At the r²SCAN level, gallium phosphide (F-43m) ([100] tensile deformation with full transverse and shear relaxation) shows a length of the most stretched Ga–P bond at 12.5% tensile strain of 2.421 Å, a length of the most stretched Ga–P bond at 15% tensile strain of 2.437 Å, a length of the most stretched Ga–P bond at 17.5% tensile strain of 2.455 Å, a length of the most stretched Ga–P bond at 20% tensile strain of 2.474 Å, a length of the most stretched Ga–P bond at 22.5% tensile strain of 2.494 Å and a length of the most stretched Ga–P bond at 25% tensile strain of 2.515 Å.